Simulation summary

lutetium vanadate (Cmcm, orthorhombic), p-type carriers | HSE06 + SOC | Seebeck coefficient α for a doping density of 1e+18/cm³ at 900 K 800 μV K⁻¹ | Seebeck coefficient α for a doping density of 1e+19/cm³ at 900 K 602 μV K⁻¹ | Seebeck coefficient α for a doping density of 1e+20/cm³ at 900 K 404 μV K⁻¹ | Seebeck coefficient α for a doping density of 1e+21/cm³ at 900 K 211 μV K⁻¹
Fe5Ir4 (I4/mmm, tetragonal), 193Ir Mössbauer spectrum | r²SCAN | quadrupole splitting ΔE_Q of Ir -0.71 mm/s | principal component of the electric field gradient at the iridium site -4.34 ×10²¹ V/m² | Ir-site field-gradient asymmetry parameter 0.63
BaAuBi3 (Pmn21) | r2SCAN+rVV10 | magnitude of C_Q(Au) 105 MHz | frequency of the uppermost Au NQR line 58.3 MHz
Rb2KHg3F12 (P-1, triclinic) | r2SCAN shifted to the HSE06 gap | theoretical onset energy in excess of the band gap E_g 0.46 eV | photon energy at which the direct absorption coefficient reaches 10 μm⁻¹ 2.02 eV | direct absorption coefficient at 589 nm 15 per μm | ideal solar conversion efficiency of a 0.5 micron thick PV cell without phonon-assisted absorption 12.4 %
Fe2Pd8Bi (C2/m) | r2SCAN + SOC | MAE per unit volume 0.40 MJ/m³ | anisotropy energy E_ani 0.21 meV per magnetic atom | anisotropy field 1.8 T | dimensionless magnetic hardness (κ) 1.24 | theoretical (BH)_max 65 kJ/m³
MgIrF6 (R-3, rhombohedral) | r²SCAN | magnitude of the spin contribution to the iridium magnetic moment in the presence of SOC 0.06 μB | net spin moment with SOC 0.12 μB per formula unit
Mn2Fe5Al (I4/mmm) | r²SCAN | lowest plasmon frequency 16.01 eV
Al/In2AsP (001) interface | r2SCAN with HSE06 band edges (remark: this method failed a lab check: a barrier's change between two contacts on one III–V crystal; this method failed a lab check: a barrier's change between two nitrides or other such compounds on Si or Ge) | n-SBH -0.10 eV
CaCuCrS3 (P21/m, monoclinic) | r2SCAN + SOC | anisotropy energy E_ani 0.026 meV per magnetic atom
Cu2MnGeTe2S2 (C2, monoclinic) | r²SCAN | rms atomic displacement of copper per Cartesian direction at 0 K 0.054 angstrom | rms atomic displacement of manganese per Cartesian direction at 0 K 0.052 angstrom | rms atomic displacement of germanium per Cartesian direction at 0 K 0.042 angstrom | rms atomic displacement of tellurium per Cartesian direction at 0 K 0.039 angstrom | rms atomic displacement of sulfur per Cartesian direction at 0 K 0.052 angstrom
ZnMnTe2 (R3m, rhombohedral) | r2SCAN + SOC | Mn orbital moment for magnetization along [1 0.50 0.40] 0.029 μB | Mn orbital moment for magnetization along the b axis 0.025 μB
geikielite (magnesium titanium trioxide) (R-3, rhombohedral), on the r2SCAN structure | G₀W₀@HSE06 | theoretical direct gap E_g^dir 6.16 eV; vs lab value: band gap 3.7 eV (298 K)